Calculated properties

1. the aqueous cleavage of the Si-H bond of Si(SiH3)3-H (a cluster model of silicon) by H3PO4, 3 further explicit waters, etchant at 1 mol/L, direct path with no adduct: ωB97M-V/SMD//B3LYP-D4 (remark: this method missed its lab check) gas-phase electronic contribution to ΔG‡ at 25 °C 77.6 kJ mol⁻¹, continuum solvation correction ΔΔG_solv to the free-energy barrier at 25 °C 0.6 kJ mol⁻¹, zero-point correction to the Gibbs free energy barrier at 25 °C -10.6 kJ mol⁻¹, thermal enthalpy term in the activation free energy at 25 °C 2.8 kJ mol⁻¹, entropy term (-TΔS) of the free energy barrier at 25 °C 47.2 kJ mol⁻¹
2. the aqueous oxidation of the Si-C bond of Si(OH)3-CH3 (a cluster model of a low-k organosilicate) by HO2⁻, 3 further explicit waters, etchant at 1 mol/L, multistep oxidation: ωB97M-V/SMD//B3LYP-D4 (remark: this method missed its lab check; probably too high, as this functional overestimates saddles with a long O-O bond) gas-phase electronic contribution to ΔG‡ at 25 °C 111.5 kJ mol⁻¹, continuum solvation correction ΔΔG_solv to the free-energy barrier at 25 °C 9.4 kJ mol⁻¹, zero-point correction to the Gibbs free energy barrier at 25 °C -0.1 kJ mol⁻¹, thermal enthalpy term in the activation free energy at 25 °C -3.5 kJ mol⁻¹, entropy term (-TΔS) of the free energy barrier at 25 °C 10.8 kJ mol⁻¹
3. acid hydrolysis of the Si–O bond in the SiO2 cluster model Si(OH)2F-OSiH3 by aqueous H3O⁺, 1 further explicit water, etchant at 1 mol/L, associative path: ωB97M-V/SMD//B3LYP-D4 (remark: this method missed its lab check; a structure keeps a stray imaginary mode; with so few waters the separated reactants lie too high, so the etchant seems too reactive) gas-phase electronic contribution to ΔG‡ at 25 °C -25.9 kJ mol⁻¹, continuum solvation correction ΔΔG_solv to the free-energy barrier at 25 °C 53.1 kJ mol⁻¹, zero-point correction to the Gibbs free energy barrier at 25 °C 8.3 kJ mol⁻¹, thermal enthalpy term in the activation free energy at 25 °C -1.6 kJ mol⁻¹, entropy term (-TΔS) of the free energy barrier at 25 °C 47.5 kJ mol⁻¹
4. the aqueous oxidation of the Si-H bond of Si(OSiH3)2(SiH3)-H (a cluster model of silicon's native oxide) by H2O2, 3 further explicit waters, etchant at 1 mol/L, multistep oxidation: ωB97M-V/SMD//B3LYP-D4 (remark: this method missed its lab check) gas-phase electronic contribution to ΔG‡ at 25 °C 51.2 kJ mol⁻¹, continuum solvation correction ΔΔG_solv to the free-energy barrier at 25 °C 11.4 kJ mol⁻¹, zero-point correction to the Gibbs free energy barrier at 25 °C -2.5 kJ mol⁻¹, thermal enthalpy term in the activation free energy at 25 °C -2.8 kJ mol⁻¹, entropy term (-TΔS) of the free energy barrier at 25 °C 60.0 kJ mol⁻¹
5. Si–N scission by HF(aq) at Si(NH2)2-NH in cyclo-Si(NH2)2NH(SiH2NH)3 (Si3N4 cluster model), 3 further explicit waters, etchant at 1 mol/L, associative path: ωB97M-V/SMD//B3LYP-D4 (remark: this method missed its lab check; probably overstates the barrier, as another protonated group would leave first; ωB97M-V's Si-N barriers are far below those from measured etch rates) gas-phase electronic contribution to ΔG‡ at 25 °C 57.2 kJ mol⁻¹, continuum solvation correction ΔΔG_solv to the free-energy barrier at 25 °C 15.5 kJ mol⁻¹, zero-point correction to the Gibbs free energy barrier at 25 °C -12.1 kJ mol⁻¹, thermal enthalpy term in the activation free energy at 25 °C -3.0 kJ mol⁻¹, entropy term (-TΔS) of the free energy barrier at 25 °C 4.8 kJ mol⁻¹
6. HF2⁻-mediated Si–N bond breaking in the Si(NH2)3-NHSiH3 cluster model of silicon nitride in water, 3 further explicit waters, etchant at 1 mol/L, associative path: ωB97M-V/SMD//B3LYP-D4 (remark: this method missed its lab check; probably overstates the barrier, as another protonated group would leave first; ωB97M-V's Si-N barriers are far below those from measured etch rates) gas-phase electronic contribution to ΔG‡ at 25 °C 83.3 kJ mol⁻¹, continuum solvation correction ΔΔG_solv to the free-energy barrier at 25 °C -6.8 kJ mol⁻¹, zero-point correction to the Gibbs free energy barrier at 25 °C -12.8 kJ mol⁻¹, thermal enthalpy term in the activation free energy at 25 °C -1.4 kJ mol⁻¹, entropy term (-TΔS) of the free energy barrier at 25 °C 2.7 kJ mol⁻¹
7. the aqueous cleavage of the Si-O bond of Si(OH)3-OSiH3 (a cluster model of SiO2) by HF, no further explicit waters, etchant at 1 mol/L, associative path: ωB97M-V/SMD//B3LYP-D4 (remark: this method missed its lab check) gas-phase electronic contribution to ΔG‡ at 25 °C 54.9 kJ mol⁻¹, continuum solvation correction ΔΔG_solv to the free-energy barrier at 25 °C -4.0 kJ mol⁻¹, zero-point correction to the Gibbs free energy barrier at 25 °C 11.0 kJ mol⁻¹, thermal enthalpy term in the activation free energy at 25 °C -4.9 kJ mol⁻¹, entropy term (-TΔS) of the free energy barrier at 25 °C 38.9 kJ mol⁻¹
8. aqueous Si–H cleavage reaction between HCl and Si(OSiH3)3-H (a molecular model of the native oxide layer on Si), 3 further explicit waters, etchant at 1 mol/L, its parts already together, direct path with no adduct: ωB97M-V/SMD//B3LYP-D4 (remark: this method missed its lab check) gas-phase electronic contribution to ΔG‡ at 25 °C 21.9 kJ mol⁻¹, continuum solvation correction ΔΔG_solv to the free-energy barrier at 25 °C 54.6 kJ mol⁻¹, zero-point correction to the Gibbs free energy barrier at 25 °C 0.1 kJ mol⁻¹, thermal enthalpy term in the activation free energy at 25 °C 1.5 kJ mol⁻¹, entropy term (-TΔS) of the free energy barrier at 25 °C 54.5 kJ mol⁻¹
9. OH⁻-mediated Si–N bond breaking in the Si(NH2)3-NHSi(NH2)3 cluster model of silicon nitride in water, 3 further explicit waters, etchant at 1 mol/L, associative path: ωB97M-V/SMD//B3LYP-D4 (remark: this method missed its lab check; ωB97M-V's Si-N barriers are far below those from measured etch rates) gas-phase electronic contribution to ΔG‡ at 25 °C -38.1 kJ mol⁻¹, continuum solvation correction ΔΔG_solv to the free-energy barrier at 25 °C 24.9 kJ mol⁻¹, zero-point correction to the Gibbs free energy barrier at 25 °C 21.7 kJ mol⁻¹, thermal enthalpy term in the activation free energy at 25 °C -8.2 kJ mol⁻¹, entropy term (-TΔS) of the free energy barrier at 25 °C 71.9 kJ mol⁻¹
10. hydrolytic Si–Br scission in SiH3-Br by H3O⁺ under acidic aqueous conditions, 3 further explicit waters, etchant at 1 mol/L, associative path: ωB97M-V/SMD//B3LYP-D4 (remark: this method missed its lab check; rough, as its top isn't a saddle; probably too high, as the hydronium must stay beside the bond) gas-phase electronic contribution to ΔG‡ at 25 °C 57.8 kJ mol⁻¹, continuum solvation correction ΔΔG_solv to the free-energy barrier at 25 °C -53.3 kJ mol⁻¹, zero-point correction to the Gibbs free energy barrier at 25 °C 5.1 kJ mol⁻¹, thermal enthalpy term in the activation free energy at 25 °C 0.8 kJ mol⁻¹, entropy term (-TΔS) of the free energy barrier at 25 °C 44.0 kJ mol⁻¹
11. aqueous cleavage of the Si-O bond of Si(CH3)-O at a corner of the cage Si4O6, whose other corners bear H (a cluster model of a low-k organosilicate) by water (helped by H3PO4), 3 further explicit waters, etchant at 1 mol/L, direct path with no adduct: ωB97M-V/SMD//B3LYP-D4 (remark: this method missed its lab check) gas-phase electronic contribution to ΔG‡ at 25 °C -5.0 kJ mol⁻¹, continuum solvation correction ΔΔG_solv to the free-energy barrier at 25 °C 25.3 kJ mol⁻¹, zero-point correction to the Gibbs free energy barrier at 25 °C -1.9 kJ mol⁻¹, thermal enthalpy term in the activation free energy at 25 °C -0.2 kJ mol⁻¹, entropy term (-TΔS) of the free energy barrier at 25 °C 58.3 kJ mol⁻¹
12. the aqueous cleavage of the Si-O bond of Si(OH)3-OSO2OH (a cluster model of SiO2 in sulfuric acid) by acid hydrolysis with H3O⁺, 3 further explicit waters, etchant at 1 mol/L, associative path: ωB97M-V/SMD//B3LYP-D4 (remark: this method missed its lab check; probably too high, as the hydronium must stay beside the bond) gas-phase electronic contribution to ΔG‡ at 25 °C -19.7 kJ mol⁻¹, continuum solvation correction ΔΔG_solv to the free-energy barrier at 25 °C -21.2 kJ mol⁻¹, zero-point correction to the Gibbs free energy barrier at 25 °C 13.4 kJ mol⁻¹, thermal enthalpy term in the activation free energy at 25 °C -6.9 kJ mol⁻¹, entropy term (-TΔS) of the free energy barrier at 25 °C 67.3 kJ mol⁻¹
13. the aqueous cleavage of the Si-H bond of Si-H on the dimer of a nine-atom cage cut from Si(100) and capped with H (a cluster model of silicon) by HF, 3 further explicit waters, etchant at 1 mol/L, direct path with no adduct: ωB97M-V/SMD//B3LYP-D4 (remark: this method missed its lab check) gas-phase electronic contribution to ΔG‡ at 25 °C 98.7 kJ mol⁻¹, continuum solvation correction ΔΔG_solv to the free-energy barrier at 25 °C -15.6 kJ mol⁻¹, zero-point correction to the Gibbs free energy barrier at 25 °C -8.7 kJ mol⁻¹, thermal enthalpy term in the activation free energy at 25 °C 3.6 kJ mol⁻¹, entropy term (-TΔS) of the free energy barrier at 25 °C 44.2 kJ mol⁻¹
14. Si–O bond cleavage in Si(OSiH3)F2-OSiH3 (SiO2 cluster model) by two HF molecules in aqueous solution, 3 further explicit waters, etchant at 1 mol/L, its parts already together, associative path: ωB97M-V/SMD//B3LYP-D4 (remark: this method missed its lab check) gas-phase electronic contribution to ΔG‡ at 25 °C -11.4 kJ mol⁻¹, continuum solvation correction ΔΔG_solv to the free-energy barrier at 25 °C -11.3 kJ mol⁻¹, zero-point correction to the Gibbs free energy barrier at 25 °C 11.3 kJ mol⁻¹, thermal enthalpy term in the activation free energy at 25 °C -0.7 kJ mol⁻¹, entropy term (-TΔS) of the free energy barrier at 25 °C 59.8 kJ mol⁻¹
15. aqueous cleavage of the Sn-O bond of Sn(OH)3-OIn(OH)2(H2O) (a cluster model of an oxide of In, Ga, Zn or Sn, such as IGZO or ITO) by oxalic acid, 3 further explicit waters, etchant at 1 mol/L, a path on which the metal first binds the new group: ωB97M-V/SMD//B3LYP-D4 (remark: this method missed its lab check; the metal has fewer neighbors than in many solids, so may react far more easily than its film; the metal may hold too few waters; ωB97M-V's barriers on metals are below measured ones; forms with a further bridge, which can be much lower, were left out) gas-phase electronic contribution to ΔG‡ at 25 °C 40.2 kJ mol⁻¹, continuum solvation correction ΔΔG_solv to the free-energy barrier at 25 °C 22.3 kJ mol⁻¹, zero-point correction to the Gibbs free energy barrier at 25 °C 4.2 kJ mol⁻¹, thermal enthalpy term in the activation free energy at 25 °C 0.2 kJ mol⁻¹, entropy term (-TΔS) of the free energy barrier at 25 °C -1.1 kJ mol⁻¹
16. Si–O bond-breaking reaction in H3PO4-assisted aqueous hydrolysis of a low-k organosilicate, modeled by the Si(CH3)3-OSiH3 cluster, 3 further explicit waters, etchant at 1 mol/L, direct path with no adduct: ωB97M-V/SMD//B3LYP-D4 (remark: this method missed its lab check) gas-phase electronic contribution to ΔG‡ at 25 °C 51.5 kJ mol⁻¹, continuum solvation correction ΔΔG_solv to the free-energy barrier at 25 °C -15.1 kJ mol⁻¹, zero-point correction to the Gibbs free energy barrier at 25 °C 8.7 kJ mol⁻¹, thermal enthalpy term in the activation free energy at 25 °C -0.6 kJ mol⁻¹, entropy term (-TΔS) of the free energy barrier at 25 °C 55.2 kJ mol⁻¹
17. Si-O bond breaking by HF2⁻ in the water-solvated Si(OSiH3)2(CH3)-OSiH3 cluster model of a low-permittivity organosilicate, 3 further explicit waters, etchant at 1 mol/L, associative path: ωB97M-V/SMD//B3LYP-D4 (remark: this method missed its lab check) gas-phase electronic contribution to ΔG‡ at 25 °C -58.8 kJ mol⁻¹, continuum solvation correction ΔΔG_solv to the free-energy barrier at 25 °C 51.4 kJ mol⁻¹, zero-point correction to the Gibbs free energy barrier at 25 °C 10.0 kJ mol⁻¹, thermal enthalpy term in the activation free energy at 25 °C -1.1 kJ mol⁻¹, entropy term (-TΔS) of the free energy barrier at 25 °C 60.0 kJ mol⁻¹
18. Ge–Ge bond scission by OH⁻ in water for the germanium model cluster GeH2(OH)–GeH3, 3 further explicit waters, etchant at 1 mol/L, associative path: ωB97M-V/SMD//B3LYP-D4 (remark: this method missed its lab check; ωB97M-V's barriers for Ge and SiGe are far above those from measured etch rates) gas-phase electronic contribution to ΔG‡ at 25 °C -39.4 kJ mol⁻¹, continuum solvation correction ΔΔG_solv to the free-energy barrier at 25 °C 72.4 kJ mol⁻¹, zero-point correction to the Gibbs free energy barrier at 25 °C -3.8 kJ mol⁻¹, thermal enthalpy term in the activation free energy at 25 °C 0.1 kJ mol⁻¹, entropy term (-TΔS) of the free energy barrier at 25 °C 49.1 kJ mol⁻¹
19. breaking of the Si-O bond in a cluster model of SiO2, Si(OH)2F-OSi(OH)3, on reaction with OH⁻ in the aqueous phase, 2 further explicit waters, etchant at 1 mol/L, associative path: ωB97M-V/SMD//B3LYP-D4 (remark: this method missed its lab check) gas-phase electronic contribution to ΔG‡ at 25 °C 55.6 kJ mol⁻¹, continuum solvation correction ΔΔG_solv to the free-energy barrier at 25 °C -9.9 kJ mol⁻¹, zero-point correction to the Gibbs free energy barrier at 25 °C -4.7 kJ mol⁻¹, thermal enthalpy term in the activation free energy at 25 °C -1.0 kJ mol⁻¹, entropy term (-TΔS) of the free energy barrier at 25 °C 2.1 kJ mol⁻¹
20. aqueous oxidation of the Ge-Ge bond of GeH(GeH3)(SiH3)-GeH3 (a cluster model of SiGe) by HO2⁻, 3 further explicit waters, etchant at 1 mol/L, one-step oxidation: ωB97M-V/SMD//B3LYP-D4 (remark: this method missed its lab check; probably too high, as this functional overestimates saddles with a long O-O bond; ωB97M-V's barriers for Ge and SiGe are far above those from measured etch rates) gas-phase electronic contribution to ΔG‡ at 25 °C -5.0 kJ mol⁻¹, continuum solvation correction ΔΔG_solv to the free-energy barrier at 25 °C 70.7 kJ mol⁻¹, zero-point correction to the Gibbs free energy barrier at 25 °C 3.2 kJ mol⁻¹, thermal enthalpy term in the activation free energy at 25 °C 1.2 kJ mol⁻¹, entropy term (-TΔS) of the free energy barrier at 25 °C 52.3 kJ mol⁻¹
21. aqueous cleavage of the Ga-O bond of [Ga(OH)3-OSi(OH)3]⁻ (a cluster model of a silicate of Ga) by H2O2 (keeping its O-O bond), 3 further explicit waters, etchant at 1 mol/L, a path on which the metal first binds the new group: ωB97M-V/SMD//B3LYP-D4 (remark: this method missed its lab check; the metal has fewer neighbors than in many solids, so may react far more easily than its film; the metal may hold too few waters; ωB97M-V's barriers on metals are below measured ones; forms with a further bridge, which can be much lower, were left out) gas-phase electronic contribution to ΔG‡ at 25 °C 115.6 kJ mol⁻¹, continuum solvation correction ΔΔG_solv to the free-energy barrier at 25 °C -31.5 kJ mol⁻¹, zero-point correction to the Gibbs free energy barrier at 25 °C -19.3 kJ mol⁻¹, thermal enthalpy term in the activation free energy at 25 °C -1.9 kJ mol⁻¹, entropy term (-TΔS) of the free energy barrier at 25 °C 4.1 kJ mol⁻¹
22. aq. H2O2 oxidation of GeH2(OH)-SnH3 (Ge-Sn bond, GeSn cluster model), 3 further explicit waters, etchant at 1 mol/L, one-step oxidation: ωB97M-V/SMD//B3LYP-D4 (remark: this method missed its lab check; B3LYP-D4 and ωB97M-V disagree, so the saddle may be misplaced; probably too high, as this functional overestimates saddles with a long O-O bond) gas-phase electronic contribution to ΔG‡ at 25 °C 31.6 kJ mol⁻¹, continuum solvation correction ΔΔG_solv to the free-energy barrier at 25 °C 67.9 kJ mol⁻¹, zero-point correction to the Gibbs free energy barrier at 25 °C 0.4 kJ mol⁻¹, thermal enthalpy term in the activation free energy at 25 °C -1.0 kJ mol⁻¹, entropy term (-TΔS) of the free energy barrier at 25 °C 54.2 kJ mol⁻¹
23. attack of H3PO4(aq) that breaks the Si–N bond of SiF3-NH2 (a cluster representing silicon nitride), 3 further explicit waters, etchant at 1 mol/L, associative path: ωB97M-V/SMD//B3LYP-D4 (remark: this method missed its lab check; another path, with a much lower barrier, may be taken instead; ωB97M-V's Si-N barriers are far below those from measured etch rates) gas-phase electronic contribution to ΔG‡ at 25 °C 92.5 kJ mol⁻¹, continuum solvation correction ΔΔG_solv to the free-energy barrier at 25 °C -14.5 kJ mol⁻¹, zero-point correction to the Gibbs free energy barrier at 25 °C -10.0 kJ mol⁻¹, thermal enthalpy term in the activation free energy at 25 °C -0.3 kJ mol⁻¹, entropy term (-TΔS) of the free energy barrier at 25 °C -0.4 kJ mol⁻¹
24. aqueous cleavage of the Ge-O bond of Ge(OH)3-OSiH3 (a cluster model of SiGe's oxide) by H2O2 (keeping its O-O bond), 3 further explicit waters, etchant at 1 mol/L, associative path: ωB97M-V/SMD//B3LYP-D4 (remark: this method missed its lab check) gas-phase electronic contribution to ΔG‡ at 25 °C -20.5 kJ mol⁻¹, continuum solvation correction ΔΔG_solv to the free-energy barrier at 25 °C 28.3 kJ mol⁻¹, zero-point correction to the Gibbs free energy barrier at 25 °C 1.9 kJ mol⁻¹, thermal enthalpy term in the activation free energy at 25 °C -4.2 kJ mol⁻¹, entropy term (-TΔS) of the free energy barrier at 25 °C 65.4 kJ mol⁻¹
25. hydrolytic Si–N scission by liquid H2O in a Si(OH)3-NH2 cluster representing silicon nitride, no further explicit waters, etchant at 1 mol/L, associative path: ωB97M-V/SMD//B3LYP-D4 (remark: this method missed its lab check; ωB97M-V's Si-N barriers are far below those from measured etch rates) gas-phase electronic contribution to ΔG‡ at 25 °C 112.5 kJ mol⁻¹, continuum solvation correction ΔΔG_solv to the free-energy barrier at 25 °C -53.3 kJ mol⁻¹, zero-point correction to the Gibbs free energy barrier at 25 °C 6.6 kJ mol⁻¹, thermal enthalpy term in the activation free energy at 25 °C -3.7 kJ mol⁻¹, entropy term (-TΔS) of the free energy barrier at 25 °C 28.1 kJ mol⁻¹
26. breaking of the Sn-O bond in a cluster model of SnO2, Sn(OH)3-OSn(OH)3, on reaction with HF2⁻ in the aqueous phase, no further explicit waters, etchant at 1 mol/L, a path on which the metal first binds the new group: ωB97M-V/SMD//B3LYP-D4 (remark: this method missed its lab check; the metal has fewer neighbors than in many solids, so may react far more easily than its film; the metal may hold too few waters; with so few waters the separated reactants lie too high, so the etchant seems too reactive; ωB97M-V's barriers on metals are below measured ones; forms with a further bridge, which can be much lower, were left out) gas-phase electronic contribution to ΔG‡ at 25 °C 73.5 kJ mol⁻¹, continuum solvation correction ΔΔG_solv to the free-energy barrier at 25 °C 33.1 kJ mol⁻¹, zero-point correction to the Gibbs free energy barrier at 25 °C 1.0 kJ mol⁻¹, thermal enthalpy term in the activation free energy at 25 °C -4.9 kJ mol⁻¹, entropy term (-TΔS) of the free energy barrier at 25 °C 7.6 kJ mol⁻¹
27. wet-etch step in which aqueous H3PO4 breaks the Ge-O bond of GeH(GeH3)2-OH (a cluster representing germanium), 3 further explicit waters, etchant at 1 mol/L, associative path: ωB97M-V/SMD//B3LYP-D4 (remark: this method missed its lab check; rough, as its top isn't a saddle) gas-phase electronic contribution to ΔG‡ at 25 °C -9.1 kJ mol⁻¹, continuum solvation correction ΔΔG_solv to the free-energy barrier at 25 °C 0.1 kJ mol⁻¹, zero-point correction to the Gibbs free energy barrier at 25 °C 4.3 kJ mol⁻¹, thermal enthalpy term in the activation free energy at 25 °C 2.4 kJ mol⁻¹, entropy term (-TΔS) of the free energy barrier at 25 °C 49.1 kJ mol⁻¹
28. H3PO4-mediated Si–O bond scission in the SiO2 model cluster SiF3-OSi(OH)2F in water, 3 further explicit waters, etchant at 1 mol/L, associative path: ωB97M-V/SMD//B3LYP-D4 (remark: this method missed its lab check) gas-phase electronic contribution to ΔG‡ at 25 °C 30.9 kJ mol⁻¹, continuum solvation correction ΔΔG_solv to the free-energy barrier at 25 °C 8.6 kJ mol⁻¹, zero-point correction to the Gibbs free energy barrier at 25 °C -3.8 kJ mol⁻¹, thermal enthalpy term in the activation free energy at 25 °C -1.6 kJ mol⁻¹, entropy term (-TΔS) of the free energy barrier at 25 °C 3.9 kJ mol⁻¹
29. the aqueous cleavage of the Si-O bond of Si(OSiH3)2(CH3)-OSiH3 (a cluster model of a low-k organosilicate) by HF2⁻ with NH4⁺, 3 further explicit waters, etchant at 1 mol/L, its parts already together, associative path: ωB97M-V/SMD//B3LYP-D4 (remark: this method missed its lab check) gas-phase electronic contribution to ΔG‡ at 25 °C -1.3 kJ mol⁻¹, continuum solvation correction ΔΔG_solv to the free-energy barrier at 25 °C -15.3 kJ mol⁻¹, zero-point correction to the Gibbs free energy barrier at 25 °C 17.2 kJ mol⁻¹, thermal enthalpy term in the activation free energy at 25 °C -4.9 kJ mol⁻¹, entropy term (-TΔS) of the free energy barrier at 25 °C 68.6 kJ mol⁻¹
30. breaking of the In-P bond in a cluster model of InP, In(OH)2(H2O)-PH2, on reaction with HF2⁻ in the aqueous phase, 3 further explicit waters, etchant at 1 mol/L, a path on which the metal first binds the new group: ωB97M-V/SMD//B3LYP-D4 (remark: this method missed its lab check; the metal has fewer neighbors than in many solids, so may react far more easily than its film; the metal may hold too few waters; ωB97M-V's barriers on metals are below measured ones) gas-phase electronic contribution to ΔG‡ at 25 °C 146.8 kJ mol⁻¹, continuum solvation correction ΔΔG_solv to the free-energy barrier at 25 °C -55.2 kJ mol⁻¹, zero-point correction to the Gibbs free energy barrier at 25 °C -14.3 kJ mol⁻¹, thermal enthalpy term in the activation free energy at 25 °C -1.3 kJ mol⁻¹, entropy term (-TΔS) of the free energy barrier at 25 °C 3.3 kJ mol⁻¹
31. H3PO4-mediated Ti–O bond scission in the TiO2 model cluster Ti(OH)3-OTi(OH)3 in water, 3 further explicit waters, etchant at 1 mol/L, a path on which the metal first binds the new group: ωB97M-V/SMD//B3LYP-D4 (remark: this method missed its lab check; rough, as its top isn't a saddle; B3LYP-D4 and ωB97M-V disagree, so the saddle may be misplaced; the metal has fewer neighbors than in many solids, so may react far more easily than its film; the metal may hold too few waters; ωB97M-V's barriers on metals are below measured ones; forms with a further bridge, which can be much lower, were left out) gas-phase electronic contribution to ΔG‡ at 25 °C 42.6 kJ mol⁻¹, continuum solvation correction ΔΔG_solv to the free-energy barrier at 25 °C 27.3 kJ mol⁻¹, zero-point correction to the Gibbs free energy barrier at 25 °C -13.5 kJ mol⁻¹, thermal enthalpy term in the activation free energy at 25 °C 1.5 kJ mol⁻¹, entropy term (-TΔS) of the free energy barrier at 25 °C -6.5 kJ mol⁻¹
32. the aqueous cleavage of the Si-O bond of Si(OSiH3)F2-OSiH3 (a cluster model of SiO2) by HF2⁻ with NH4⁺, 3 further explicit waters, etchant at 1 mol/L, its parts already together, associative path: ωB97M-V/SMD//B3LYP-D4 (remark: this method missed its lab check) gas-phase electronic contribution to ΔG‡ at 25 °C 6.1 kJ mol⁻¹, continuum solvation correction ΔΔG_solv to the free-energy barrier at 25 °C -50.5 kJ mol⁻¹, zero-point correction to the Gibbs free energy barrier at 25 °C 9.0 kJ mol⁻¹, thermal enthalpy term in the activation free energy at 25 °C -4.5 kJ mol⁻¹, entropy term (-TΔS) of the free energy barrier at 25 °C 67.6 kJ mol⁻¹